DFT results

When Co3Rh5 in P4/mmm is calculated with r²SCAN, the volume is 12.9 Å³/atom.
We ran GGA-PBE on Ca5Pt9B2 in R-3m and found that its volume is 17.8 Å³/atom.
We ran r²SCAN on Li2GeTeO6 in #146 and found that its volume is 10.4 Å³/atom.
When ZnPdCl6 in #146 is calculated with r2SCAN+rVV10, the volume is 22.6 Å³/atom.
We ran r2SCAN+rVV10 on Mn3Se2Br2 in #74 and found that its volume is 24.1 Å³/atom.
We ran r2SCAN+U on LiFeVO4F in P-1 and found that its volume is 12.0 Å³/atom.
We ran r2SCAN+rVV10 on RbNaPb2S3 in Cc and found that its volume is 30.2 Å³/atom.
When Ra2LaOsO6 in #7 is calculated with r²SCAN, the volume is 17.0 Å³/atom.